First-principles data

| crystal | system | functional | remark | E_seg vs. substitutional solute in bulk HfO2 (E_seg < 0: segregation favored) [eV] |
|---|---|---|---|---|
| monoclinic HfO2 (-111) twin boundary, Y on Hf site | substituting on the most compressed Hf site, charge -1, one solute atom per 1.32 nm² | r²SCAN | not checked against measurements; no finite-size charge correction; the two grains differ in potential | 0.25 |